According to PBE+D3(BJ), CuSn$_2$CaO$_4$ (P4mm, tetragonal) (remark: doubtful) has a D(E) averaged from about 0.4 eV below to about 0.4 eV above E$_F$ of 0.245 states/eV per atom.
According to r²SCAN, Pt substituting for Ni in NiRu3Al4 (Im-3m) (1 in 4) (remark: doubtful) has a D(E) averaged from about 0.4 eV below to about 0.4 eV above E$_F$ of 0.469 states/eV per atom.
At the GFN1-xTB (tight binding) level, Si2C (Pm) shows a D(E) averaged from about 0.4 eV below to about 0.4 eV above E$_F$ of 0.266 states/eV per atom.
At the r²SCAN level, LaNiBN (P4/nmm) shows a D(E) averaged from about 0.4 eV below to about 0.4 eV above E$_F$ of 0.413 states/eV per atom.
At the GGA-PBE level, the neutral Hf vacancy (VHf) (site 2 of 2) in ordered Hf$_{0.75}$Ti$_{0.25}$C (R$\bar{3}$m, rhombohedral) (periodic cell with 32 atoms) shows a D(E) averaged from about 0.4 eV below to about 0.4 eV above E$_F$ of 0.286 states/eV per atom.
According to r²SCAN, Pb substituting for Ti in delta-TiH2 (Fm-3m) (1 in 8) has a D(E) averaged from about 0.4 eV below to about 0.4 eV above E$_F$ of 0.449 states/eV per atom.
According to GGA-PBE, A15 Mo3Pt (Pm-3n) has a D(E) averaged from about 0.4 eV below to about 0.4 eV above E$_F$ of 0.982 states/eV per atom.
According to SCAN, a neutral H interstitial defect ($\mathrm{H_{i}}$) in TiKO$_3$ (Pmm2, orthorhombic) (periodic cell with 30 atoms) has a D(E) averaged from about 0.4 eV below to about 0.4 eV above E$_F$ of 0.366 states/eV per atom.